{"formula": "a-SiO2 of ordinary density, built by bond switching, containing one interstitial Mo atom", "case": "mean over the most stable site of each cell", "xc": "r²SCAN", "remark": "not checked against measurements; the glass is a bond-switching model; inside a band", "(3+/2+) CTL above the VBM [eV]": -0.08}
{"formula": "monoclinic HfO2", "sg": "P21/c", "case": "N on O's site next to N on O's site, on the O site with 4 Hf neighbours at a mean 2.20 Å and the O site with 4 Hf neighbours at a mean 2.20 Å, net spin 1 μB at charge -1 and 0 μB at charge -2, in a metastable form at charge -2", "xc": "r²SCAN", "remark": "one charge is never the lowest (negative U); the pair isn't bound at some charges; this method missed its lab check", "(1-/2-) CTL above the VBM [eV]": 1.35, "(1-/2-) CTL below the CBM [eV]": 3.23}
{"formula": "AlSb (aluminum antimonide)", "sg": "F-43m, cubic", "case": "Sr incorporated on the Al sublattice", "xc": "DD-RSH-CAM", "remark": "not converged with the cell's size; spin-orbit coupling matters here, and is left out; this method missed its lab check", "(1+/0) CTL above the VBM [eV]": 0.12, "donor ionization energy (1+/0) [eV]": 1.67}
{"formula": "MgZnO2 (magnesium zinc oxide)", "sg": "Pmc2_1, orthorhombic", "case": "Ta incorporated on the Zn sublattice, chemically ordered alloy", "xc": "r2SCAN with HSE06 band edges", "remark": "spin-orbit coupling matters here, and is left out; less sure for a partly filled d or f shell; a lower state may be missing; an unsure finite-size correction; the host's gap may be too narrow", "(3+/1+) CTL above the VBM [eV]": 3.16, "(3+/1+) CTL below the CBM [eV]": 0.71}
{"formula": "wurtzite AlN", "sg": "P6_3mc, hexagonal", "case": "Be incorporated on the Al sublattice paired with C incorporated on the N sublattice, ground-state structure at each charge state q", "xc": "DD-r2SCAN", "remark": "not checked against measurements", "acceptor ionization energy (0/1-) [eV]": 2.20, "pressure coefficient of the (0/-1) transition level relative to the valence band maximum [meV/GPa]": -2, "∂(E_CBM − ε(0/-1))/∂P [meV/GPa]": 46}
{"formula": "adjacent Nb-on-W and P-on-Se substitution pair in suspended monolayer 2H-WSe2", "xc": "HSE06", "remark": "such values missed their lab check", "(1-/2-) CTL above the VBM [eV]": 1.62, "(1-/2-) CTL below the CBM [eV]": 0.46, "vacuum-aligned ε(-1/-2) [eV]": -3.85}
{"formula": "YAl3N4 (yttrium aluminum nitride)", "sg": "Cm, monoclinic", "case": "Pb incorporated on the Al sublattice, alloy with ordered site occupancy, 2a crystallographic site with 4 adjacent nitrogen atoms, 1.96 Å away on average", "xc": "DD-RSH-CAM", "remark": "spin-orbit coupling matters here, and is left out; a charge may not be stable; this method missed its lab check", "(2-/3-) CTL above the VBM [eV]": 4.10, "(2-/3-) CTL below the CBM [eV]": 0.16}
{"formula": "ZnInGaO4 (zinc indium gallium oxide)", "sg": "R3m, rhombohedral", "case": "Co incorporated on the In sublattice", "xc": "G0W0 from r2SCAN + r2SCAN relaxation energies", "remark": "less sure for a partly filled d or f shell; the host's gap may be too narrow; not converged with the cell's size; not checked against measurements", "(1+/0) CTL above the VBM [eV]": 1.38}
{"formula": "Ge-I", "case": "S–vacancy pair, spin-polarized, total moment 1 μB at charge state -1 and 0 μB at charge state -2", "xc": "HSE06", "remark": "less sure for a partly filled level; depends on the cell's size", "(1-/2-) CTL above the VBM [eV]": 0.45, "(1-/2-) CTL below the CBM [eV]": 0.34}
{"formula": "rutile (TiO2)", "case": "Co incorporated on the Ti sublattice", "xc": "HSE06", "remark": "less sure for a partly filled d or f shell; the host's gap is unsure; this method missed its lab check", "(1+/0) CTL above the VBM [eV]": 0.28, "donor ionization energy (1+/0) [eV]": 3.14}
{"formula": "cubic BAs", "sg": "F-43m, cubic", "case": "Bi incorporated on the B sublattice, ground-state structure at each charge state q", "xc": "DD-r2SCAN", "remark": "not checked against measurements", "(1+/0) CTL above the VBM [eV]": 1.06, "pressure coefficient of the (+1/0) transition level relative to the valence band maximum [meV/GPa]": -4, "∂(E_CBM − ε(+1/0))/∂P [meV/GPa]": -3}
{"formula": "diamond cubic Si", "sg": "Fd-3m", "case": "Ge on Si's site next to N on Si's site, net spin 1 μB at charge 0 and 0 μB at charge -1", "xc": "HISS", "remark": "this method missed its lab check", "acceptor ionization energy (0/1-) [eV]": 1.16, "(0/1-) CTL below the CBM [eV]": 0.27}
{"formula": "extra Rh atom in amorphous SiOₓ with x = 1.5", "case": "mean over the most stable site of each cell", "xc": "DD-PBE0 on r2SCAN geometries", "remark": "not checked against measurements; the glass is a bond-switching model", "(1+/0) CTL above the VBM [eV]": 2.95, "acceptor ionization energy (0/1-) [eV]": 3.08}
{"formula": "3C-SiC", "sg": "F-43m, cubic", "case": "O incorporated on the C sublattice, spin-polarized, total moment 0 μB at charge state +2 and 1 μB at charge state +1", "xc": "HISS", "remark": "this method missed its lab check", "(2+/1+) CTL above the VBM [eV]": 2.41, "(2+/1+) CTL below the CBM [eV]": 0.34}
{"formula": "cubic Sc2O3", "sg": "Ia-3, cubic", "case": "H interstitial, spin-polarized, total moment 1 μB at charge state 0 and 0 μB at charge state -1", "xc": "r²SCAN", "remark": "one charge is never the lowest (negative U); this method missed its lab check", "acceptor ionization energy (0/1-) [eV]": 1.52, "(0/1-) CTL below the CBM [eV]": 2.91}
{"formula": "Ge4Se3S", "sg": "P-1, triclinic", "case": "Li interstitial, chemically ordered alloy", "xc": "HSE06 + a hydrogenic model with r2SCAN's band mass", "remark": "a lower state may be missing; this method missed its lab check", "(1+/0) CTL above the VBM [eV]": 1.45, "donor ionization energy (1+/0) [eV]": 0.01}
{"formula": "free-standing 2H-WS2 monolayer containing Se_S next to V_S in the opposite S sublayer", "xc": "r2SCAN+rVV10", "remark": "such values missed their lab check", "acceptor ionization energy (0/1-) [eV]": 1.81, "(0/1-) CTL below the CBM [eV]": 0.16, "vacuum-aligned ε(0/-1) [eV]": -4.14}
{"formula": "corundum (Al2O3)", "case": "Pt interstitial, spin-polarized, total moment 1 μB at charge state +3 and 0 μB at charge state +2", "xc": "r²SCAN", "remark": "the same atoms are lower as another defect; this method missed its lab check", "(3+/2+) CTL above the VBM [eV]": 2.05, "(3+/2+) CTL below the CBM [eV]": 5.10}
{"formula": "rutile SnO2", "case": "Ca incorporated on the Sn sublattice, spin state with total moment 2 μB for defect charge +2 and 3 μB for defect charge +1, metastable form of the defect at charge +2", "xc": "HSE06", "remark": "may be a broken-symmetry spin state; the spin is unsure; one charge would lose its carrier to a band", "(2+/1+) CTL above the VBM [eV]": -0.01, "(2+/1+) CTL below the CBM [eV]": 2.87}
{"formula": "MgZnSe2", "sg": "P-4m2", "case": "Fe on Zn's site, an ordered alloy", "xc": "DD-RSH-CAM", "remark": "less sure for a partly filled d or f shell; this method missed its lab check", "(1+/0) CTL above the VBM [eV]": 0.91, "donor ionization energy (1+/0) [eV]": 2.84}
{"formula": "zinc-blende ZnSe", "sg": "F-43m", "case": "Sc on Zn's site", "xc": "HSE06 + a hydrogenic model with r2SCAN's band mass", "remark": "less sure for a partly filled d or f shell; the host's gap may be too narrow; this method missed its lab check", "(1+/0) CTL above the VBM [eV]": 2.40, "donor ionization energy (1+/0) [eV]": 0.02}
{"formula": "CaF2 (calcium fluoride)", "sg": "Fm-3m, cubic", "case": "Rh incorporated on the Ca sublattice", "xc": "r2SCAN with HSE06 band edges", "remark": "less sure for a partly filled d or f shell; an unsure finite-size correction; the carriers may be the host's own; a charge may not be stable; the host's gap may be too narrow", "(3+/2+) CTL above the VBM [eV]": 0.81, "(3+/2+) CTL below the CBM [eV]": 8.63}
{"formula": "alpha-BeO", "case": "Ti interstitial", "xc": "DD-RSH-CAM", "remark": "a lower state may be missing; less sure for a partly filled d or f shell; the host's gap may be too wide; the guest may have taken a host atom's site; this method missed its lab check", "(4+/3+) CTL above the VBM [eV]": 3.27, "(4+/3+) CTL below the CBM [eV]": 8.39, "(3+/2+) CTL above the VBM [eV]": 5.08, "(3+/2+) CTL below the CBM [eV]": 6.58, "(0/3-) CTL above the VBM [eV]": 9.50, "(0/3-) CTL below the CBM [eV]": 2.16}
{"formula": "zinc blende SiGe", "case": "P incorporated on the Si sublattice paired with a missing Si atom, chemically ordered alloy, total spin moment of 1 μ_B in the -2 charge state and 0 μ_B in the -3 charge state", "xc": "HISS", "remark": "the same atoms are lower as another defect; this method missed its lab check", "(2-/3-) CTL above the VBM [eV]": 1.31, "(2-/3-) CTL below the CBM [eV]": 0.04}